First-principles data

We ran LDA on ZnHg2Cd2Te5 (Imm2, No. 44) and found that its V/N is 31.2 Å3/atom.